Calculated properties

## BiNi₈CuSn₂ (space group P3m1)
DFT (r2SCAN) results
computed band gap: 0.0 eV